First-principles data

Ba3SrZr2S4Te4 (space group Amm2) by PBEsol -> mixing enthalpy with respect to I4/mmm Ba2ZrS2Te2 and I4/mmm Sr2ZrS2Te2 2.145 meV/atom